Simulation summary

| crystal | case | functional | remark | result |
|---|---|---|---|---|
| fluorinated anatase TiO2(101), with 5.2 terminal F and 5.2 bridging F per nm², after replacing 0.9 O per nm² by 2 F each | 1.16 nm² cell | r²SCAN+rVV10 | a rebuilt layer, which a real surface needn't reach | mean Bader charge of lifted surface Ti bonded to 1 F from the added atoms, before modification 2.42 e; mean Bader charge of lifted surface Ti bonded to 1 F from the added atoms, after modification 2.47 e; mean length of the intact back bonds to F before the modification (lifted surface Ti bonded to 1 F of the added atoms) 1.992 Å; mean length of the intact back bonds to F after the modification (lifted surface Ti bonded to 1 F of the added atoms) 2.079 Å |
| initially bare m-WO3(001) after substitution of 2.8 O/nm² by 2 F per O removed | 1.08 nm² cell | r²SCAN+rVV10 | - | pre-modification mean Bader charge of surface W that becomes bonded to 1 added F 3.13 e; final-state mean Bader charge of surface tungsten bonded to 1 added F 3.22 e; mean W–O back-bond length before modification, for back bonds that stay intact, surface W bonded to 1 of the added F 1.918 Å; average length of the unbroken W–O back bonds after surface modification, for surface W atoms with 1 added F attached 1.906 Å |
| rearranged bare C54-TiSi2(001) carrying 5.1 adsorbed N per nm² | 1.57 nm² cell | r²SCAN+rVV10 | a rebuilt layer, which a real surface needn't reach | pre-modification mean Bader charge of surface Ti that becomes bonded to 1 added N 1.25 e; final-state mean Bader charge of surface titanium bonded to 1 added N 1.33 e; average bond length d_avg of unbroken back bonds to Si and Ti (pre-modification, surface Ti that bonds to 1 added N) 2.675 Å; avg. length of intact Ti–Si/Ti–Ti back bonds, after modification, surface Ti with 1 added N 2.682 Å |